Simulation summary

[r2SCAN meta-GGA] regular Si-O bond near the interface of SiO2 on Si0.5Ge0.5(001) strained to Si, 0.8 Å into the amorphous SiO2 from interface 1, total charge 0, reaction: Si-O + H2 → Si-H + H-O (remark: one path at one site in one model; not checked against measurements): IS energy referenced to the separated reactants, neutral site and gas-phase H2 = -0.03 eV, transition-state energy, E_TS, with the bare neutral site and H2 in the gas phase as the energy zero = 3.04 eV, final-state energy, E_FS, with the bare neutral site and H2 in the gas phase as the energy zero = 2.35 eV